First-principles data

At the r²SCAN with spin–orbit coupling level, ordered Bi2Te2.5S0.5 (Cm) (remark: The undoped crystal's own electrons and holes change the coefficient by 10 μV/K or more up to 10¹⁹ per cm³ at 300 K, up to 10²⁰ at 600 K and up to 10²⁰ at 900 K, and the second set's often at heavier doping and lower temperature too. Those values hang on the gap, and on giving electrons and holes the same relaxation time. r2SCAN usually makes a gap too narrow. HSE06 gives these bands a gap of 0.04 eV) shows an intrinsic S(600 K) along the σ_max axis of -17 uV/K, an intrinsic S(900 K) along the σ_max axis of -16 uV/K, an intrinsic Seebeck coefficient along the second most conductive axis at 600 K of -28 uV/K and an intrinsic Seebeck coefficient along the second most conductive axis at 900 K of -26 uV/K.

According to r²SCAN with spin–orbit coupling, CaP2 (P21/c) (remark: The undoped crystal's own electrons and holes change the coefficient by 10 μV/K or more up to 10¹⁸ per cm³ at 900 K, and the second set's often at heavier doping and lower temperature too. Those values hang on the gap, and on giving electrons and holes the same relaxation time. r2SCAN usually makes a gap too narrow. HSE06 gives these bands a gap of 1.52 eV) has an intrinsic S(600 K) along the σ_max axis of 187 uV/K, an intrinsic S(900 K) along the σ_max axis of 99 uV/K, an intrinsic Seebeck coefficient along the second most conductive axis at 600 K of 208 uV/K, a zero-doping Seebeck coefficient at 600 K in the third most conductive principal direction of -431 uV/K and a zero-doping Seebeck coefficient at 900 K in the third most conductive principal direction of -298 uV/K.

At the HSE06 with spin–orbit coupling level, Sr3TeS2 (P-3m1) shows a Seebeck coefficient at zero doping and T = 900 K of -540 uV/K.

According to HSE06 with spin–orbit coupling, AgCuHgSiS4 (I-4) has a Seebeck coefficient at zero doping and T = 900 K of -565 uV/K.

At the HSE06 with spin–orbit coupling level, Sn4SrTe5 (Immm) shows an undoped c-axis Seebeck coefficient at 900 K of 30 uV/K.

According to r²SCAN with spin–orbit coupling, SnN2S2 (C2/m) has an intrinsic S(900 K) along the σ_max axis of -420 uV/K, an intrinsic Seebeck coefficient along the second most conductive axis at 900 K of -442 uV/K and a zero-doping Seebeck coefficient at 900 K in the third most conductive principal direction of -367 uV/K.

At the HSE06 with spin–orbit coupling level, Ga2Hf (I41/amd) shows a Seebeck coefficient at zero doping and T = 300 K of 3 uV/K.

According to HSE06 with spin–orbit coupling, WNiP2 (P63/mmc) has an undoped c-axis Seebeck coefficient at room temperature of 9 uV/K and an undoped c-axis Seebeck coefficient at 600 K of 17 uV/K.